First-principles data

At the r2SCAN level, LaNdZr2O7 (Imma) shows a theoretical density of 6.16 g/cm³ and an energy above the lowest-energy combination of other phases of 1 meV atom⁻¹. At the r²SCAN+rVV10 level, HgZnS2 (I-42d) shows a G of 23 GPa and a Young's modulus of 62 GPa. At the r²SCAN+rVV10 level, the Ba6Ag2Zn(010) surface (Fmmm) shows a surface energy γ of 0.4 J m⁻². According to r2SCAN, Ru2ZrSi (Fm-3m) has a formation energy from the elements of -0.8 eV atom⁻¹. According to HSE06, B4AsP3 (I-42m) has a calculated smallest direct gap of 2.04 eV and a theoretical density of 3.64 g/cm³. At the r2SCAN level, tetragonal GeO2 shows a theoretical density of 6.22 g/cm³ and an energy of cohesion of 5.00 eV atom⁻¹. As measured, it has a density of 6.24 g/cm³ (tetragonal) and a cohesive energy of 4.9919 eV per atom (tetragonal, 0 K). At the HSE06 level, Be7SiN6 (Pmm2) (temperature: 300) shows a HSE06 BTE lattice thermal conductivity κL in the best-conducting direction at 300 K of 64.99 W/(m K), an average isotopically pure lattice thermal conductivity at 300 K (BTE, HSE06) of 46.69 W/(m K), a 4-phonon scattering normalised by total scattering for heat-transporting modes at 300 K (phonon Boltzmann equation, HSE06 hybrid DFT) of 3.8 %, a cutoff MFP giving half of the total lattice thermal conductivity at 300 K by the BTE with the HSE06 hybrid functional of 53.6 nm, a 300 K lattice thermal conductivity (LTC) along a from the Peierls–Boltzmann equation using HSE06 of 64.99 W/(m K) and a lattice contribution to the thermal conductivity along b at 300 K (Boltzmann transport, HSE06 hybrid functional) of 34.08 W/(m K). At the r2SCAN level, TaO(PO4) (Cc) shows a bulk elastic modulus of 81 GPa.